Calculated properties

When COOH on Ir(111) is calculated with rev-vdW-DF2, the nearest surface Ir distance from adsorbate O is 2.15 angstrom, the nearest surface Ir distance from adsorbate C is 1.99 angstrom, the longest oxygen-carbon bond length in the adsorbate is 1.33 angstrom and the intra-adsorbate O–H bond length is 0.98 angstrom.

When the reactant complex of the gas-phase ligand exchange SiH3N(CH3)2 + AlCl3 → SiH2ClN(CH3)2 + AlHCl2 (singlet) is calculated with ωB97X-D3(BJ), the ΔS(298 K, 1 bar) relative to separated reactants is -180.5 J/(mol K), the nitrogen–aluminum interatomic distance for the additional bond joining the reactants is 1.98 angstrom, the N-Al Mayer bond order (extra bond between the reactants) is 0.62 and the q_Hirshfeld (first reactant fragment) is 0.31 e.